crystal  symmetry  system  functional  remark  result
initially uncovered monoclinic-phase WO₃ (001) facet following adsorption of 2.8 HF per square nanometre  -  surface unit cell of 1.08 nm²  rev-vdW-DF2//r2SCAN+rVV10  -  shift of the vacuum level from the unmodified surface, relative to the potential deep in the slab 0.10 eV
a single Ti adatom at a close-packed step of Pt(100)  -  -  transition-state theory on r2SCAN+rVV10  this method missed its lab check on barriers; the adatom is metastable, as it's lower once it enters or rearranges the surface; the program warned about an electronic state  jump rate per path over the step edge to the lower terrace at 25 °C 7.5e-15 s⁻¹; jump rate per path over the step edge to the lower terrace at 100 °C 1.7e-09 s⁻¹; jump rate per path over the step edge to the lower terrace at 250 °C 0.0023 s⁻¹; jump rate per path over the step edge to the lower terrace at 400 °C 5.5 s⁻¹
SiO₂(101) (α-cristobalite, 4.9 single silanols/nm²)  -  band of the O-H stretch of hydrogen-bonded OH bonded to Ge (the higher in wavenumber of 2 such; one mode per cell) at the reacting site before the step Ge-O-H* + Hf(NMe2)4 → Ge-O-Hf(NMe2)3* + HNMe2 (earlier: GeCl4 binds at O-H and loses Cl as HCl, then H2O replaces the grafted group's Cl with OH, releasing HCl (three times)), 1.6 nm² supercell  rev-vdW-DF2  -  d_avg of the bonds involved in the stretching mode 0.990 Å
gallium(III) nitride (GaN)  -  defect pair of a Ga vacancy and Be incorporated on the Ga sublattice, μ_tot(q = 0) = 2 μB, μ_tot(q = -1) = 3 μB  HISS  the same atoms are lower as another defect; may be a broken-symmetry spin state; the spin is unsure; the carrier's state changes on the way, so the curve is extrapolated; the carrier changes its orbital on the way; such barriers missed their lab check, and real ones can be far lower  Marcus barrier for conduction-band electron capture by the 0 charge state 1.14 eV
α-Al₂O₃ (0001) (hydroxylated, bridging OH: 15.3 nm⁻²)  -  C atom (bonded to 2 H, O and C; one of 5 alike) of intact adsorbed Nb(OEt)5, at a coverage of 0.73/nm²  r2SCAN ΔSCF on r2SCAN+rVV10 geometries  its lab check passed, but had no case like this  C 1s core-level binding energy (CLBE, from the surface's pre-adsorption vacuum level, aligned to one measured peak) 290.78 eV
[Ge(C₃H₄O₃)(OH)₃]⁻(aq)  -  trigonal bipyramidal, singlet, ligand bound by 1 alcohol O and 1 carboxyl O; ligand, in any protonation state: L-lactate  B3LYP-D4/C-PCM with 12 explicit outer waters  -  mean Ge–O bond length to the ligand's alcohol group 1.823 Å; mean germanium–carboxyl oxygen bond length 2.027 Å; average germanium–hydroxide bond distance 1.818 Å; hydrogen-bond number N_HB (donor: solute, acceptor: outer waters) 3; total number of HBs accepted from the outer solvating waters 7
layered hexagonal polymorph of AlN (kept unbuckled) with beryllium on 18.8% of the metal sites and 6.25% of the nitrogen sites vacant for charge balance  -  fully relaxed, single Al₃₉Be₉N₄₅ SQS  r2SCAN+rVV10  not checked against measurements  E − E_wz 174.3 meV per formula unit
TaN  Fm-3m  free-standing 1.91 nm thick (111) film, 15 atomic layers, both faces Ta-terminated, 300 K, current along [10-1], by projection on atomic spheres  r2SCAN  -  relative contribution of atomic layer 1 from the top (tantalum) to the ballistic conductance 9.7 %; relative contribution of atomic layer 2 from the top (nitrogen) to the ballistic conductance 2.6 %; relative contribution of atomic layer 3 from the top (tantalum) to the ballistic conductance 9.6 %; relative contribution of atomic layer 4 from the top (nitrogen) to the ballistic conductance 2.0 %; relative contribution of atomic layer 5 from the top (tantalum) to the ballistic conductance 12.0 %; relative contribution of atomic layer 6 from the top (nitrogen) to the ballistic conductance 2.0 %
reaction MoO2(acac)2* → MoO2(CH3C(O)CC(CH3)O)(acac)* + H* on Mo(110) precovered with 9.1 NH per nm²  -  1.75 nm² cell, acac: acetylacetonate  harmonic transition-state theory on r2SCAN+rVV10//rev-vdW-DF2  the same calculation in rev-vdW-DF2 missed its lab check on clean surfaces' barriers; the layer rearranges into a higher form than its reference, and a lower one may exist; the layer has a lower arrangement that the search missed; may be too fast, as any rise to the separated fragments isn't counted  lg(k_fwd/s⁻¹) at 200 °C 5.5; lg(k_fwd/s⁻¹) at 300 °C 6.8; lg(k_fwd/s⁻¹) at 400 °C 7.8
amorphous Ga-Zn oxide (Ga:Zn = 1:1)  -  O atom (bonded to 1 Ga and 3 Zn; 3.18 Å from the defect) at an O vacancy holding one H (charge -1; as H on metal; the missing O was bonded to 2 Ga and 2 Zn; nearest metals Ga at 1.1 Å, Ga at 1.7 Å, Zn at 2.3 Å, Zn at 2.4 Å and Zn at 3.5 Å)  r2SCAN  such values missed their lab check; a learned potential made the glass; metals trap two of the electrons  ¹⁷O NMR quadrupolar coupling parameter C_Q -2.13 MHz; asymmetry parameter of the nuclear quadrupole interaction 0.26
In-Ga-Zn oxide (amorphous, 3:1:1 metal atomic ratio)  -  In atom (bonded to 6 O; 3.76 Å from the defect) at interstitial H (charge -1; as a hydroxyl; nearest metals Ga at 2.5 Å, In at 2.7 Å, Ga at 2.7 Å, In at 2.9 Å and Ga at 3.1 Å)  HSE06 on r2SCAN geometries  such values missed their lab check, which had only other elements; a learned potential made the glass; it may ionize in a larger cell; metals trap two of the electrons, and in HSE06 such forms are almost never as stable as charge +1; includes a lasting rearrangement of the glass  quadrupole coupling constant C_Q of ¹¹⁵In 107 MHz
Mg diffusion along the Σ5 (210)[001] symmetric tilt grain boundary in fcc Cu  -  -  RPBE  the same calculation in r2SCAN missed its lab check; may depend on the cell's width  minimum activation energy over directions, referenced to bulk diffusion -0.41 eV; ΔQ + E_seg for the direction of lowest activation energy, with ΔQ = Q_gb − Q_bulk -1.01 eV
Cl-terminated Si₀.₅Ge₀.₅(100)-(2×1) with one Cl per dimer atom  -  etch step (*Ge)(*Si)GeCl2 + H(g) → (*Si)GeHCl2 + *Ge• (H• breaking the Ge-Ge back bond; once the site has reacted with 1 Cl2), at a site with one Ge that starts bonded to Cl at 2.18, Cl at 2.27, Si at 2.44 and Ge at 2.52 Å, whose 2.52 Å bond breaks, 1.22 nm² cell  r2SCAN+rVV10  this method missed its lab check on barriers; includes the strain of a crowded layer; one random arrangement of the alloy; other bonds change too; semilocal DFT tends to lower or remove radicals' barriers; the saddle may be that of another motion  reaction barrier with an intermediate as the reference 0.14 eV; transition-state energy minus the sum of the isolated reactant energies 0.00 eV; reverse barrier height 1.85 eV; effective barrier (largest energy rise from an earlier to a later state along the pathway) 0.14 eV
amorphous SiO₂ capacitor with TiN(001) electrodes and 1.7 excess O atoms per nm²  -  O atom (bonded to 2 Si at 1.68 to 1.71 Å and 1 Ti at 2.54 Å; 2.3 Å from the defect's centre; 2.3 Å into the amorphous SiO2 from the electrode's outer plane) at an O vacancy (2.0 Å into the amorphous SiO2 from the electrode's outer plane) in a stack  r2SCAN ΔSCF  atoms' shifts narrowly missed their lab check; one small model of the interface; the shift's zero is unsure by a few tenths of an eV  E_B(O 1s) − ⟨E_B⟩(O 1s in defect-free amorphous SiO₂, 3–5.5 Å from the metal) -0.21 eV
monoclinic zirconium dioxide  P2₁/c, monoclinic  defect pair of Y incorporated on the Zr sublattice and Ge incorporated on the Zr sublattice, ground-state structure at each charge state q  r2SCAN  the pair may not be bound; not checked against measurements  lowest eigenvalue of the elastic dipole tensor in charge state -3, with the Fermi level at the VBM (positive for lattice expansion) 14.7 eV; intermediate principal double-force moment of the defect (elastic dipole, positive = expansive), charge -3, Fermi level at the top of the valence band 17.3 eV; largest principal value of the elastic dipole tensor in charge state -3 with the Fermi level at the VBM (positive for lattice expansion) 29.8 eV
atomic F overlayer on Ti₅Si₃(0001) with mixed Si/Ti termination  -  fluorine coverage 4.2 nm⁻²  rev-vdW-DF2  this method missed its lab check on pure metals  per-F average adsorption energy relative to gaseous HF minus one-half gaseous H₂, negative if exothermic -2.12 eV
the aqueous cleavage of the Si-O bond of Si(OH)3-OB(OH)3⁻ (a cluster model of borosilicate glass) by HF with H3PO4  -  3 further explicit waters, etchant at 1 mol/L, its parts already together, an alternative to the lowest path found, associative path  LC-ωPBE-D3(BJ)/SMD//B3LYP-D4  this method missed its lab check  free energy of activation ΔG_act (25 °C, max. rise from reactants or any prior minimum) 59.4 kJ/mol
ordered Ga₀.₂₅Al₀.₇₅P  P-43m, cubic  interstitial Ta atom, ordered phase of the alloy  HSE06  a lower state may be missing; this method missed its lab check on levels  photoluminescence linewidth at room temperature for recombination of a conduction-band electron with the defect in charge state +2 0.25 eV
monoclinic hafnia  P2₁/c, monoclinic  defect pair of La incorporated on the Hf sublattice and F incorporated on the O sublattice, q = +1, S = 1/2, 3-fold coordinated O site with a mean Hf–O distance of 2.08 Å, approximate C1 symmetry  HSE06  -  N↑ − N↓ summed over all F atoms 0.00 electrons; N↑ − N↓ summed over all Hf atoms -0.03 electrons; N↑ − N↓ summed over all La atoms 0.02 electrons; N↑ − N↓ summed over all O atoms 1.00 electrons
gaseous BCl2(hmds)  -  name: (bis(trimethylsilyl)amino)dichloroborane  G0W0@ωB97X-D3(BJ)//ωB97X-D3(BJ)  not checked against measurements  negative of the energy of occupied level 18 relative to vacuum, counted from the highest, degenerate levels grouped 22.2 eV; negative of the energy of occupied level 19 relative to vacuum, counted from the highest, degenerate levels grouped 23.1 eV; negative of the energy of occupied level 20 relative to vacuum, counted from the highest, degenerate levels grouped 24.9 eV; negative of the energy of occupied level 21 relative to vacuum, counted from the highest, degenerate levels grouped 25.2 eV; negative of the energy of occupied level 22 relative to vacuum, counted from the highest, degenerate levels grouped 26.6 eV
amorphous ZrSiO4  -  reaction Si-O + NH3 → Si-NH2 + H-O of one molecule with one Si-O bond, at one 1.64 Å bond picked as typical, with the attacked Si bonded to 4 O, and the leaving O to 1 Si and 2 Zr at angles of 113° and 132° to the bond  r2SCAN+rVV10  this method missed its lab check on reaction energies; a learned potential made the glass; other bonds change too; the search is unsure in glasses with a metal  Gibbs energy of reaction Δ_rG (25 °C, all partial pressures 1 bar) 1.66 eV; Gibbs energy of reaction Δ_rG (400 °C, all partial pressures 1 bar) 2.31 eV; Gibbs energy of reaction Δ_rG (900 °C, all partial pressures 1 bar) 3.12 eV
an extra Co atom in amorphous Na2Si2O5  -  Fermi level at mid-gap  r2SCAN  not checked against measurements; a learned potential made the glass  most stable charge state 2 e
bixbyite dysprosia  -  Nb incorporated on the Dy sublattice, Wyckoff 8a site, 6-fold coordinated by O, mean neighbour distance 2.28 Å  HSE06  less sure for a partly filled d or f shell; the host's gap may be too narrow  (2+/+) thermodynamic transition level above the valence band edge 3.60 eV; (2+/+) thermodynamic transition level below the conduction band edge 1.86 eV; (+/0) thermodynamic transition level above the valence band edge 4.53 eV; (+/0) thermodynamic transition level below the conduction band edge 0.93 eV; (0/-) thermodynamic transition level above the valence band edge 5.15 eV; (0/-) thermodynamic transition level below the conduction band edge 0.32 eV
HfB2  P6/mmm  dissolved Be, rich limits set by the pure elements or spontaneous vacancies, ignoring other compounds  RPBE on r2SCAN geometries  not checked against measurements; may not be converged with the cell's size; this route is in doubt  equilibrium activation energy for diffusion by the interstitial mechanism, relative to its most stable site (Hf-rich limit) 8.46 eV; equilibrium activation energy for diffusion by the interstitial mechanism, relative to its most stable site (B-rich limit) 7.00 eV
amorphous In-Zn-O with In:Zn = 5:1  -  In atom (with a share of the trapped electrons; neighbours O at 2.02, 2.16 and 2.29 Å; nearest metal In at 2.89 Å; 2.79 Å from the defect) at interstitial H (charge -1; as a hydroxyl; nearest metals Zn at 2.6 Å, In at 2.6 Å, In at 2.7 Å, In at 2.8 Å and In at 2.8 Å)  r2SCAN  not checked against measurements; a learned potential made the glass; it may ionize in a larger cell; metals trap two of the electrons, and in HSE06 such forms are almost never as stable as charge +1; includes a lasting rearrangement of the glass; without the cell's charged background, about 0.2 eV higher per unit of positive charge; with the core hole its sign may differ  initial-state In 1s core-level shift (CLS) from the mean In binding energy in the defect-free film 0.51 eV; initial-state indium 1s core-electron binding energy minus that of the same atom without the defect 0.33 eV
dimolybdenum carbide (Mo₂C)  Pbcn, orthorhombic  interstitial Li atom  PBEsol on r2SCAN geometries  not checked against measurements  heat of solution of Li from bulk lithium 2.96 eV
hexagonal La2O3  P-3m1  Ge on La's site next to a vacancy of La, charge -2  r2SCAN  such values missed their lab check  O 1s XPS binding energy shift from the pristine host (initial-state approximation, one atom 1.3 Å away from the defect center) 0.17 eV; O 1s XPS binding energy shift from the pristine host (initial-state approximation, one atom 1.9 Å away from the defect center) 0.52 eV; O 1s core-electron binding energy shift ΔCEBE referenced to defect-free bulk (initial-state model, mean of 2 atoms at a distance of 2.9 Å from the defect centre) 0.65 eV; O 1s core-electron binding energy shift ΔCEBE referenced to defect-free bulk (initial-state model, mean of 2 atoms at a distance of 3.1 Å from the defect centre) -0.56 eV; initial-state O 1s BE shift vs. pristine bulk (one atom at 3.6 Å from the defect center, lower-valued of 2 distinct environments there) -0.49 eV; O 1s BE shift vs. defect-free bulk in the initial-state approximation (single atom 3.6 Å from the defect centre, higher-valued of 2 environments at this distance) -0.42 eV
In-Ga-Zn oxide (amorphous, 2:3:1 metal atomic ratio)  -  O atom (bonded to 1 In, 1 Ga and 2 Zn at 1.85 to 2.30 Å), defect-free, melt-quenched sample 5  r2SCAN  such values missed their lab check; a learned potential made the glass  ¹⁷O NMR quadrupolar coupling parameter C_Q 3.22 MHz; asymmetry parameter of the nuclear quadrupole interaction 0.84
Co_3 cluster on the bare buckled-dimer Ge(100) surface in its p(2×2) cell  -  lowest-energy structure found, surface reactions included  r2SCAN+rVV10  this method missed its lab check; an atom lies within the surface; it reacts with the surface, and a lower structure may well be missing; the reference is hcp Co, though this method puts fcc lower  excess energy per atom relative to the bulk metal 0.68 eV
ordered ZnSe₀.₂₅S₀.₇₅  P-43m, cubic  N incorporated on the Se sublattice, ordered phase of the alloy  DD-RSH-CAM  a charge may not be stable; a lower state may be missing; a further charge may be stable; this method missed its lab check  most positive stable charge 2 e
Si(CH₃)₃ adsorbed on the Al/Cu-terminated (001) surface of η2-CuAl, indexed with b < c < a  -  -  RPBE//rev-vdW-DF2  the same calculation in rev-vdW-DF2 missed its lab check  formation energy taking CH₄(g), SiH₄(g) and H₂(g) as reference states 1.09 eV
F-adsorbed ZrN(100) (θ = 19.1 F/nm², initially adsorbate-free surface)  -  surface unit cell of 0.84 nm²  r2SCAN+rVV10  a rebuilt layer, which a real surface needn't reach; the slab may be too thin  initial mean Bader charge of surface Zr later bonded to 2 added F 1.99 e; mean atoms-in-molecules (AIM) Bader charge after the modification for surface Zr having 2 added F in its coordination shell 2.50 e; mean d(Zr–N) of intact back bonds, pre-modification, surface Zr receiving 2 added F 2.279 Å; mean Zr–N back-bond length after modification, intact back bonds of surface Zr bonded to 2 added F 2.261 Å